Computed values

Gd5 O12 Sc3 (#2)
functional: derived from displacements and Berry phases for the dielectric response (r2SCAN)
mean frequency of the polar vibrations: 121 cm⁻¹

orthorhombic gadolinium ferrite
functional: derived from displacements and Berry phases for the dielectric response (r2SCAN+U)
mean frequency of the polar vibrations: 226 cm⁻¹